DFT results

the gas-phase dissociative ionization e⁻ + S(O)H → SH + O⁺ + 2 e⁻ was studied in ωB97M-V//ωB97X-D3(BJ) (remark: not checked against measurements; unsure, as CCSD(T) disagrees), where its reaction threshold energy from thermochemistry at 0 K equals 18.02 eV.
the gas-phase dissociative ionization e⁻ + Fe(C4H6) → Fe + 1,3-C4H6⁺ + 2 e⁻ (ligand: butadiene) was studied in ωB97M-V//ωB97X-D3(BJ) (remark: not checked against measurements; unsure, as CCSD(T) disagrees), where its reaction threshold energy from thermochemistry at 0 K equals 9.50 eV.
Within PBE0-D3(BJ)//ωB97X-D3(BJ), electron-impact ion-pair formation from gas-phase SiH2(NH2) yielding SiH2⁺ and NH2⁻ (remark: not checked against measurements) is found to have a reaction threshold energy from thermochemistry at 0 K of 11.96 eV.
Within B2GP-PLYP-D3(BJ)//ωB97X-D3(BJ), the gas-phase dissociative ionization e⁻ + Si(OMe)3(O2CH) → Si(OMe)3⁺ + O2CH + 2 e⁻ (remark: not checked against measurements) is found to have a reaction threshold energy from thermochemistry at 0 K of 11.61 eV.
dissociative electron capture by gaseous InF2I to give InF2⁻ and atomic iodine was studied in CCSD(T)//ωB97X-D3(BJ) (remark: not checked against measurements), where its reaction threshold energy from thermochemistry at 0 K equals -0.63 eV.
the ionizing collision of an electron with a free H2O2 molecule producing HO2 + H⁺ + 2e (parent molecule: hydrogen peroxide) was studied in PBE0-D3(BJ)//ωB97X-D3(BJ), where its reaction threshold energy from thermochemistry at 0 K equals 17.05 eV.
Within CCSD(T)//ωB97X-D3(BJ), the gas-phase dissociative ionization e⁻ + SiMe(OMe)2 → Si(OMe)2 + CH3⁺ + 2 e⁻ (remark: not checked against measurements) is found to have a reaction threshold energy from thermochemistry at 0 K of 11.46 eV.
the gas-phase dissociative electron attachment e⁻ + Ge(OH)(dmamp) → Ge(dmamp) + OH⁻ (dmamp: 1-dimethylamino-2-methyl-2-propoxo) was studied in B2GP-PLYP-D3(BJ)//ωB97X-D3(BJ) (remark: not checked against measurements), where its reaction threshold energy from thermochemistry at 0 K equals 2.71 eV.
the gas-phase dissociative electron attachment e⁻ + VCl3(NCO) → VCl2(NCO) + Cl⁻ was studied in B2GP-PLYP-D3(BJ)//ωB97X-D3(BJ) (remark: not checked against measurements; an electronic state is unsure), where its reaction threshold energy from thermochemistry at 0 K equals -0.07 eV.
the gas-phase dissociative electron attachment e⁻ + MnMe(CO) → Mn(CO)⁻ + CH3 was studied in r²SCAN-D4//ωB97X-D3(BJ) (remark: not checked against measurements; a structure keeps a stray imaginary mode), where its reaction threshold energy from thermochemistry at 0 K equals 1.85 eV.
Within PBE0-D3(BJ)//ωB97X-D3(BJ), the reaction TaOI(g) + e⁻ → TaI⁺(g) + O(g) + 2e⁻ (remark: not checked against measurements; a ground state's spin is unsure) is found to have a reaction threshold energy from thermochemistry at 0 K of 15.09 eV.
Within r²SCAN-D4//ωB97X-D3(BJ), the gas-phase ion-pair formation e⁻ + PtCl → Pt⁺ + Cl⁻ + e⁻ (remark: not checked against measurements) is found to have a reaction threshold energy from thermochemistry at 0 K of 9.01 eV.
the gas-phase ion-pair formation e⁻ + GaMeCl → GaMe⁺ + Cl⁻ + e⁻ was studied in PBE0-D3(BJ)//ωB97X-D3(BJ) (remark: not checked against measurements), where its reaction threshold energy from thermochemistry at 0 K equals 7.22 eV.
Within r²SCAN-D4//ωB97X-D3(BJ), the gas-phase dissociative ionization e⁻ + TiCpBr3 → TiCpBr2⁺ + Br + 2 e⁻ (remark: not checked against measurements) is found to have a reaction threshold energy from thermochemistry at 0 K of 10.66 eV.
the electron-induced cleavage of a free Y(NH2)3 molecule into neutral Y(NH2)2, the NH2⁺ fragment ion and 2 outgoing electrons was studied in r²SCAN-D4//ωB97X-D3(BJ) (remark: not checked against measurements), where its reaction threshold energy from thermochemistry at 0 K equals 15.07 eV.
the gas-phase dissociative ionization e⁻ + MgCl(OMe) → MgCl + OCH3⁺ (rearranged) + 2 e⁻ was studied in B2GP-PLYP-D3(BJ)//ωB97X-D3(BJ) (remark: not checked against measurements), where its reaction threshold energy from thermochemistry at 0 K equals 11.20 eV.
the gas-phase dissociative electron attachment e⁻ + RhMeCl → RhCl + CH3⁻ was studied in ωB97M-V//ωB97X-D3(BJ) (remark: not checked against measurements), where its reaction threshold energy from thermochemistry at 0 K equals 2.00 eV.
the gas-phase dissociative electron attachment e⁻ + InMe2(SiH3) → InMe(SiH3) + CH3⁻ was studied in B2GP-PLYP-D3(BJ)//ωB97X-D3(BJ) (remark: not checked against measurements), where its reaction threshold energy from thermochemistry at 0 K equals 2.64 eV.
Within B2GP-PLYP-D3(BJ)//ωB97X-D3(BJ), dissociative electron capture by gaseous MoCl2Br3 to give MoClBr3⁻ and atomic chlorine (remark: not checked against measurements) is found to have a reaction threshold energy from thermochemistry at 0 K of -0.63 eV.
Within r²SCAN-D4//ωB97X-D3(BJ), the gas-phase dissociative ionization e⁻ + nPrOH → nPr⁺ (rearranged) + OH + 2 e⁻ (parent molecule: 1-propanol) is found to have a reaction threshold energy from thermochemistry at 0 K of 10.94 eV.
Within B2GP-PLYP-D3(BJ)//ωB97X-D3(BJ), the gas-phase dissociative electron attachment e⁻ + MgEt2 → MgEt + C2H5⁻ (remark: not checked against measurements) is found to have a reaction threshold energy from thermochemistry at 0 K of 2.60 eV.
the gas-phase ion-pair formation e⁻ + IrCp(CO)(CNMe) → IrCp(CO)⁺ + CNMe⁻ (as loosely held pieces) + e⁻ (CNMe: methyl isocyanide) was studied in r²SCAN-D4//ωB97X-D3(BJ) (remark: not checked against measurements), where its reaction threshold energy from thermochemistry at 0 K equals 10.26 eV.
Within PBE0-D3(BJ)//ωB97X-D3(BJ), the gas-phase dissociative ionization e⁻ + GeMe3(CF3) → GeMe3⁺ + CF3 + 2 e⁻ (remark: not checked against measurements) is found to have a reaction threshold energy from thermochemistry at 0 K of 9.63 eV.
Within CCSD(T)//ωB97X-D3(BJ), the gas-phase ion-pair formation e⁻ + AsHPh → AsH⁻ + Ph⁺ + e⁻ (remark: not checked against measurements) is found to have a reaction threshold energy from thermochemistry at 0 K of 10.26 eV.